Compound & Space group & Theory & net magnetization [μB/atom] \\
\hline
CsPbSb & Imm2 & PBEsol & 0.00 \\
orthorhombic UO$_2$ & No. 64 & HSE06 & 0.00 \\
hexagonal Mo$_3$Zr$_2$B$_{14}$ & No. 187 & r²SCAN & 0.00 \\
ZnBe2S3 & P-4m2 & HSE06 & 0.00 \\